First-principles data

## C₁₂H₁₄Cl₂N₂O₈ [P-1, No. 2]
mTASK results
remark: doubtful
effective mass of electrons: 2.10 m₀